Simulation summary

| Crystal | Case | Functional | Remark | Result |
|---|---|---|---|---|
| In dangling bond on an In atom backed by two As and two O, near the interface of Al₂O₃ with In-terminated InAs(001) | 1.0 Å into the InAs from interface 1, the upper cation-terminated (001) face of InAs against Al2O3, total charge 0, reaction: In-H → bare In + H in a nearby bond | HISS | one path at one site in one model; the atom ends bonded to another, not bare; the bonds that change differ from those named; an end point may not be fully relaxed; more than one step, with one saddle converged; HSE06 and r2SCAN have different tops; not checked against measurements | activation energy for the reverse reaction, E_a,r 1.14 eV |
| stepped H-terminated 4H-SiC(0001) surface with bilayer-high steps | reaction SiH4(g) + H* → SiH3* + H2(g) (exchange with a surface group; the molecule's Si atom gives one of its own H atoms to the leaving group, and takes the surface's) at a surface C atom at a step's edge, surface cell area 2.62 nm² | ωB97M-V//r2SCAN+rVV10 with a CCSD(T) cluster correction | not checked against measurements; a higher saddle may lie on the way; the saddle covers only a later part of the step; the saddle covers only part of the step | backward barrier from the adsorbed products 2.87 eV |
| Si(100)-(2×1), with one Cl on each dimer atom | etch step (*Ge)2(*GeCl)SiCl + Cl(g) → (*Ge)(*GeCl)SiCl2 + *Ge• (Cl• breaking the Si-Ge back bond, from the Si side; Ge in place of three of the site's Si neighbours), 1.18 nm² cell | r2SCAN+rVV10 | this method missed its lab check on barriers; its electronic state is in doubt; semilocal DFT tends to lower or remove radicals' barriers; the saddle covers only part of the step; the saddle may be that of another motion | backward reaction barrier 0.55 eV |
| clean α-Al₂O₃(0001) surface | reaction AlMe2* → AlMe* + Me* (further dissociation; following AlMe3 → AlMe2* + Me*; the grafted Al is bonded to three O of the surface), surface cell area 1.37 nm² | ωB97M-V//r2SCAN+rVV10 | not checked against measurements; other bonds change too | backward reaction barrier 0.36 eV |
| amorphous SiO₂ with a free OH density of 1.4 nm⁻² | etch step (*O)3SiF + HF(g) + NH3(g) → (*O)2SiF2 + *OH + NH3(g) (HF breaking the Si-O back bond, with NH3 as the proton's relay), Si center, neighbors before reaction F (1.58 Å), O (1.62 Å), O (1.64 Å) and O (1.66 Å), scission of the 1.66 Å bond, 1.45 nm² cell | HSE06-D3(BJ)//r2SCAN+rVV10 | r2SCAN+rVV10 missed its lab check on barriers; a barrierless path may exist; a higher saddle may lie on the way; one patch of a glass that a learned potential made; one site of one small amorphous model; the saddle covers only a later part of the step; the saddle covers only part of the step; the surface is metastable, as it has a lower form | backward barrier from the surface-bound products 0.98 eV |
| (2×1)-reconstructed Si₀.₅Ge₀.₅(100) surface with each dimer atom terminated by one chlorine atom | etch step (*Si)SiCl3 + HCl(g) → *SiH + SiCl4(g) (HCl breaking the last Si-Si back bond; once the site has reacted with 2 HCl), Si site with initial bond lengths Si–Cl 2.04, 2.04, 2.04 Å and Si–Si 2.38 Å, 2.38 Å bond cleaved, 1.22 nm² cell | HSE06-D3(BJ)//r2SCAN+rVV10 with a ωB97M-V cluster correction | r2SCAN+rVV10 missed its lab check on barriers; a higher saddle may lie on the way; a lower path may exist; includes the strain of a crowded layer; may include the relief of strain in an etched pit; one random arrangement of the alloy | backward barrier from the surface-bound products 3.74 eV |
| a Ga dangling bond (backed by two Sb and one O) near the interface of Al2O3 on Ga-terminated GaSb(001) | 0.2 Å into the GaSb from interface 1, the upper cation-terminated (001) face of GaSb against Al2O3, total charge 0, reaction: Ga• + H2O → Ga-OH + H | HSE06 | one path at one site in one model; the released atom ends up bonded, not free; more than one step, with one saddle converged; the products have a lower arrangement; not checked against measurements | activation energy for the reverse reaction, E_a,r 0.88 eV |
| (111) surface of β-PbF₂ | ligand transfer F* + Si(CH3)4 → CH3* + SiF(CH3)3, which hands CH3 to a top Pb atom (originally bonded to 7 F), surface unit cell of 1.35 nm² | HSE06-D3(BJ)//r2SCAN+rVV10 | r2SCAN+rVV10 missed its lab check on barriers; a lower path may exist; a surface atom is also pulled from its site; may include a rearrangement of the surface | backward barrier from the adsorbed product state 1.25 eV |
| amorphous Si3N4 with 4.3 NH2 and 4.3 NH per nm² | etch step (*N)3SiF + HF(g) → (*N)2SiF2 + *NH (HF breaking the Si-N back bond, with a neighbouring group of the surface as the proton's relay), at the Si that starts bonded to F at 1.61, N at 1.74, N at 1.74 and N at 1.75 Å, whose 1.74 Å bond breaks, 1.16 nm² cell | RPBE//r2SCAN+rVV10 | r2SCAN+rVV10 missed its lab check on barriers; a higher saddle may lie on the way; its edge-sharing tetrahedra may be unusually reactive; one patch of a glass that a learned potential made; one site of one small amorphous model; the saddle covers only a later part of the step; the saddle covers only part of the step; the surface is metastable, as it has a lower form | ΔE‡_rev 2.17 eV |
| Ge(100)-(2×1), with one H on each dimer atom | etch step Br(g) → Br (on its neighbour Ge), with none of the surface's bonds parted (the first reaction of Br• near the Ge-Ge back bond of (*Ge)GeBr3; once the site has reacted with 2 HBr), 1.28 nm² cell | r2SCAN+rVV10 | this method missed its lab check on barriers; a barrierless path may exist; a lower path may exist; another bond may react more easily; its electronic state is in doubt; semilocal DFT tends to lower or remove radicals' barriers; the etchant has already bound at the start; the saddle covers only part of the step; the saddle may be that of another motion | backward reaction barrier 0.07 eV |
| Ge DB (Ge_2Si back-bonded) near SiO₂/relaxed Si₀.₂₅Ge₀.₇₅(001) | 0.5 Å into the Si0.25Ge0.75 from interface 2, total charge 0, reaction: Ge• + HCl → Ge-Cl + H | LC-ωPBE | one path at one site in one model; the released atom ends up bonded, not free; an end point may not be fully relaxed; more than one step, with one saddle converged; not checked against measurements | activation energy for the reverse reaction, E_a,r 1.61 eV |
| bare InAs(110) | etch step *InCl + Cl2(g) → *InCl-Cl + Cl (on 1 As), where Cl is shared with In (Cl2 splitting its Cl-Cl bond; once the site has reacted with 1 Cl2), 1.57 nm² cell | ωB97M-V//r2SCAN+rVV10 | not checked against measurements; a barrierless path may exist; a higher saddle may lie on the way; a lower path may exist; the saddle covers only a later part of the step; the saddle covers only part of the step | backward reaction barrier 0.20 eV |
| adsorbate-free amorphous InGaZnO₄ | etch step *In + *OH + HCl(g) → *In-Cl + H2O(g) (HCl turning OH into H2O, with its Cl going to In; once the site has reacted with 1 HCl), surface unit cell of 1.16 nm² | HSE06-D3(BJ)//r2SCAN+rVV10 | not checked against measurements; one patch of a glass that a learned potential made; other bonds change too; the path doesn't form the gaseous product; the reference surface relaxed to a lower form | backward barrier from the adsorbed product state 1.27 eV |
| near-interface oxygen vacancy in a-La₂O₃/a-HfO₂ | 0.5 Å into the amorphous La2O3 from interface 1, total charge 0, reaction: the O vacancy + H2 → 2 H on its cations | RPBE | one path at one site in one model; the H2 is bound to the site; a doubtful saddle; no saddle lies above both ends; not checked against measurements | activation energy for the reverse reaction, E_a,r 2.25 eV |
| bare GaSb(110) surface | reaction As(CH3)3(g) → As(CH3)2* + CH3* (dissociative adsorption; As(CH3)2 goes to the Sb atom and CH3 to the Ga atom) at two bonded surface atoms (bare Ga and bare Sb), surface cell area 1.58 nm² | HSE06-D3(BJ)//r2SCAN+rVV10 | r2SCAN+rVV10 missed its lab check on barriers; a lower path may exist; one fragment hasn't reached its own site; other bonds change too | backward reaction barrier -0.01 eV |
| undercoordinated Si atom with three O neighbours near the interface of 4H-SiC/SiO₂ on the polar faces of the 4H-SiC | 4.6 Å into the amorphous SiO2 from interface 1, the Si face, (0001), of 4H-SiC against SiO2, total charge 0, reaction: Si• + H2S → Si-SH + H | HSE06 | one path at one site in one model; an end point may not be fully relaxed; not checked against measurements | activation energy for the reverse reaction, E_a,r 0.09 eV |